Simulation summary

At the r2SCAN+rVV10 with HSE06 band edges level, cubic lead sulfide (111) grown on cubic rubidium hexachloroplatinate (111) shows a band offset VBM(film) − VBM(substrate) of 2.44 eV and a band offset CBM(film) − CBM(substrate) of -0.134 eV.

At the r2SCAN+rVV10 with HSE06 band edges level, Fm-3m NaF(100) on Fm-3m CaO(100) shows a band offset VBM(film) − VBM(substrate) of -3.53 eV and a band offset CBM(film) − CBM(substrate) of -0.00542 eV.

As measured, the interface of InSb with CdTe has a valence band offset of 0.87 eV (in size, (100) face, room temperature deposit, not ordered, abrupt interface, soft X-ray photoemission). At the r2SCAN+rVV10 with HSE06 band edges level, cubic indium antimonide (110) grown on cubic cadmium telluride (110) shows a band offset VBM(film) − VBM(substrate) of 0.735 eV and a band offset CBM(film) − CBM(substrate) of -0.467 eV.

At the r2SCAN+rVV10 with HSE06 band edges level, cubic germanium telluride (110) grown on ferroelectric orthorhombic hafnium oxide (110) shows a band offset VBM(film) − VBM(substrate) of 3.65 eV and a band offset CBM(film) − CBM(substrate) of -2.10 eV.

At the r2SCAN+rVV10 with HSE06 band edges level, Fm-3m MgO(100) on R-3m RbHoSe2(0001) (remark: 4f levels left out) shows a band offset VBM(film) − VBM(substrate) of -4.33 eV and a band offset CBM(film) − CBM(substrate) of -0.200 eV.

At the r2SCAN+rVV10 with HSE06 band edges level, cubic potassium chloride (100) grown on β-SiB3(100) shows a band offset VBM(film) − VBM(substrate) of -3.34 eV and a band offset CBM(film) − CBM(substrate) of 1.06 eV.

At the r2SCAN+rVV10 with HSE06 band edges level, rhombohedral cadmium chloride (0001) grown on cubic aluminum arsenide (111)A shows a band offset VBM(film) − VBM(substrate) of -2.12 eV and a band offset CBM(film) − CBM(substrate) of 0.764 eV.

According to r2SCAN+rVV10 with HSE06 band edges, cubic zinc sulfide (110) grown on monoclinic strontium metaniobate (010) has a band offset VBM(film) − VBM(substrate) of 1.86 eV and a band offset CBM(film) − CBM(substrate) of 0.749 eV.

At the r2SCAN+rVV10 with HSE06 band edges level, Fm-3m K2O(111) on Immm RbO(011), fit 2 shows a band offset VBM(film) − VBM(substrate) of 0.0434 eV and a band offset CBM(film) − CBM(substrate) of -0.240 eV.

According to r2SCAN+rVV10 with HSE06 band edges, orthorhombic tin monosulfide (100) grown on orthorhombic Ag5SbS4(010) has a band offset VBM(film) − VBM(substrate) of 1.19 eV and a band offset CBM(film) − CBM(substrate) of 0.940 eV.

According to r2SCAN+rVV10 with HSE06 band edges, cubic calcium sulfide (100) grown on hexagonal lanthanum bromide (10-11) has a band offset VBM(film) − VBM(substrate) of 1.31 eV and a band offset CBM(film) − CBM(substrate) of 0.303 eV.

According to r2SCAN+rVV10 with HSE06 band edges, rhombohedral zinc hexafluorostannate (11-20) grown on tetragonal magnesium fluoride (100) has a band offset VBM(film) − VBM(substrate) of 0.237 eV and a band offset CBM(film) − CBM(substrate) of -3.07 eV.

At the r2SCAN+rVV10 with HSE06 band edges level, Pmc21 ScAlN2(010) [wurtzite (10-10)] on P-3m1 Pr2O3(0001) (remark: 4f levels left out) shows a band offset VBM(film) − VBM(substrate) of 1.73 eV and a band offset CBM(film) − CBM(substrate) of 0.741 eV.

At the r2SCAN+rVV10 with HSE06 band edges level, rhombohedral alumina(0001) grown on cubic lead sulfide (111) shows a band offset VBM(film) − VBM(substrate) of -3.99 eV and a band offset CBM(film) − CBM(substrate) of 3.76 eV.

At the r2SCAN+rVV10 with HSE06 band edges level, Fm-3m MgO(100) on I-42d CuAlS2(110) shows a band offset VBM(film) − VBM(substrate) of -1.18 eV and a band offset CBM(film) − CBM(substrate) of 2.38 eV.

At the r2SCAN+rVV10 with HSE06 band edges level, Cmce Ba5Sb4(100) on P4/nmm BaHBr(001), fit 2 shows a band offset VBM(film) − VBM(substrate) of 2.30 eV and a band offset CBM(film) − CBM(substrate) of -1.06 eV.

At the r2SCAN+rVV10 with HSE06 band edges level, ferroelectric orthorhombic hafnium oxide (100) grown on trigonal SrZn2P2(0001) shows a band offset VBM(film) − VBM(substrate) of -3.89 eV and a band offset CBM(film) − CBM(substrate) of 0.709 eV.

According to r2SCAN+rVV10 with HSE06 band edges, cubic cadmium telluride (110) grown on rhombohedral RbLaO2(10-14) has a band offset VBM(film) − VBM(substrate) of 0.652 eV and a band offset CBM(film) − CBM(substrate) of -2.80 eV.

According to r2SCAN+rVV10 with HSE06 band edges, P42/mnm TiO2(100) on Pmmn CrSBr(001), fit 2 has a band offset VBM(film) − VBM(substrate) of -1.29 eV and a band offset CBM(film) − CBM(substrate) of 0.349 eV.

According to r2SCAN+rVV10 with HSE06 band edges, cubic germanium telluride (100) grown on orthorhombic Li2PdO2(001) has a band offset VBM(film) − VBM(substrate) of 1.14 eV and a band offset CBM(film) − CBM(substrate) of -1.83 eV.

At the r2SCAN+rVV10 with HSE06 band edges level, fluorite calcium fluoride (110) grown on cubic SiGe(110) shows a band offset VBM(film) − VBM(substrate) of -6.88 eV and a band offset CBM(film) − CBM(substrate) of 1.60 eV.

At the r2SCAN+rVV10 with HSE06 band edges level, pyrochlore lanthanum zirconate (110) grown on c-BN(110) shows a band offset VBM(film) − VBM(substrate) of -0.906 eV and a band offset CBM(film) − CBM(substrate) of -1.15 eV.

At the r2SCAN+rVV10 with HSE06 band edges level, R-3m RbHoS2(0001) on P-3m1 Pd3P2S8(0001) (remark: 4f levels left out) shows a band offset VBM(film) − VBM(substrate) of 1.80 eV and a band offset CBM(film) − CBM(substrate) of 2.44 eV.

According to r2SCAN+rVV10 with HSE06 band edges, Fm-3m NaF(100) on F-43m BeSe(100) has a band offset VBM(film) − VBM(substrate) of -5.92 eV and a band offset CBM(film) − CBM(substrate) of -0.423 eV.